First-principles data

At the SevenNet-l3i5 (machine-learned potential) level, RuCo2Ni3Al6 (P2/m) shows a bulk modulus of 190 GPa. According to MACE-MPA-0 (machine-learned potential), NbMoSe₄ (C2/m) (remark: doubtful: it includes the strain energy of another functional's geometry) has a formation energy of -0.74 eV per atom. According to r2SCAN, γ-germanium(IV) nitride (Fd3̄m) has a calculated widest gap near the Fermi level of 2.684 eV and a calculated gap between filled and empty levels of 2.684 eV. According to PBEsol, Sr₂ZnPAs (Cmc2₁) has a volume of 25.3 Å³ per atom. According to PBEsol, the (100) surface of Ba2Sr3Pd (Immm) (8.8 Å film) has a work function of 2.53 eV. At the PET-OMat-S (machine-learned potential) level, Y2ZrIr3 (P63/mmc) shows a shear modulus (Hill average) of 56.20 GPa, a Young's modulus (Hill average) of 150.2 GPa, an elastic constant C11 of 255.0 GPa, an elastic constant C12 of 86.17 GPa, an elastic constant C13 of 104.8 GPa and an elastic constant C33 of 277.2 GPa. At the r2SCAN+SOC level, the (11-20) surface of VNiGa (P63/mmc) (8.2 Å film) shows a density of states within about 0.2 eV of the Fermi level of 0.747 states/eV per atom. At the LDA level, the (10-10) surface of Cd3SSe2 (P63mc) (3.7 Å film) shows an ionization potential of 5.85 eV. At the PET-OMat-S (machine-learned potential) level, Ag₂In₂Te₃Se (Pc) shows a transverse speed of sound in a polycrystal of 1.519 km/s and an elastic Debye temperature of 157.7 K. At the r2SCAN level, Ni3In (Pm-3m) (remark: doubtful: the average over energy may be far from the value at the Fermi level itself, and can even change the other way) shows a spin polarisation near the Fermi level of -50.84 %. According to SOGGA, BaBiSb (C2/c) has a volume of 32.8 Å³ per atom. At the HSE06 level, Nb₁₁W (Immm) (remark: doubtful: it includes the strain energy of another functional's geometry) shows a formation energy of 0.00 eV per atom. At the PET-OMat-S (machine-learned potential) level, GdRu₂B₂(0 1 0) (Fddd) (8.9 Å thick) shows a surface energy of 2.13 J/m². At the AM05 level, Ge_Si in andalusite (Al₂SiO₅) (on 1 of 4 sublattice sites) shows a calculated widest gap near the Fermi level of 4.740 eV and a calculated gap between filled and empty levels of 4.740 eV. As measured, undoped Al2SiO5 (andalusite, Pnnm) has a band gap of 9.2 eV (300 K, normal-incidence specular reflectance). At the MACE-MPA-0 (machine-learned potential) level, neutral Nb_Zr in ZrNbB₂ (Amm2) (pure-element reservoirs, 28-atom supercell) shows a formation energy of -0.18 eV. According to PBEsol, Se substituting for At in Fr2ThAt6 (Fm-3m) (1 in 24) has a substitution energy of 1.61 eV.